Computed values

reaction Rh(C2H4)2(acac)* + H* → Rh(C2H4)2* + Hacac* on Rh(100), Hacac: acetylacetone (enol), acac: acetylacetonate; harmonic transition-state theory on RPBE//rev-vdW-DF2 (remark: the saddle is only one stage's, and another may be higher; DFT didn't follow the whole path); log10 of the forward rate constant in site⁻¹ s⁻¹ at 200 °C and unit coverages: 3.3; log10 of the forward rate constant in site⁻¹ s⁻¹ at 300 °C and unit coverages: 5.2; log10 of the forward rate constant in site⁻¹ s⁻¹ at 400 °C and unit coverages: 6.5; log10 kb (s⁻¹ per site, unit coverages) at 300 °C: -2.7
splitting of surface-bound HCOOH into surface-bound HCOO and H on the ruthenium (0001) surface already carrying 1.3 cyclopentadienyl ligands per square nanometer, supercell area of 1.59 nm²; harmonic transition-state theory on r2SCAN+rVV10//rev-vdW-DF2 (remark: the same calculation in rev-vdW-DF2 missed its lab check on clean surfaces' barriers); 200 °C forward rate constant, log10(k/s⁻¹): 12.6; 300 °C forward rate constant, log10(k/s⁻¹): 12.7; 400 °C forward rate constant, log10(k/s⁻¹): 12.8; log10 kb (s⁻¹ per site, unit coverages) at 300 °C: 0.4
reaction of adsorbed cyclo[CCH₂CH₂CHCHCH₂CH₂CH] with adsorbed O to adsorbed cyclo[CCCH₂CH₂CHCHCH₂CH₂] and OH on Ir(100); harmonic transition-state theory on RPBE//rev-vdW-DF2; log10 of the forward rate constant in site⁻¹ s⁻¹ at 200 °C and unit coverages: 10.6; log10 of the forward rate constant in site⁻¹ s⁻¹ at 300 °C and unit coverages: 11.0; log10 of the forward rate constant in site⁻¹ s⁻¹ at 400 °C and unit coverages: 11.4; log10 kb (s⁻¹ per site, unit coverages) at 300 °C: 4.8
the reaction MoF6* → MoF5* + F* on Mo(110) precovered with 10.7 CO per nm², 1.12 nm² cell; harmonic transition-state theory on optB88-vdW//rev-vdW-DF2 (remark: the same calculation in rev-vdW-DF2 missed its lab check on clean surfaces' barriers; may be too fast, as any rise to the separated fragments isn't counted); 200 °C forward rate constant, log10(k/s⁻¹): 9.0; 300 °C forward rate constant, log10(k/s⁻¹): 9.5; 400 °C forward rate constant, log10(k/s⁻¹): 9.9